DFT results

Compound	Symmetry	System	Functional	Heat of solution of As on Ge's site [eV]	Heat of solution of As on Ge's site at saturation [eV]	Change of volume by one atom of As on Ge's site [Å³]
Co6Ge2Si	Amm2	As at infinite dilution	DFT (r2SCAN)	-0.04	0.43	0.0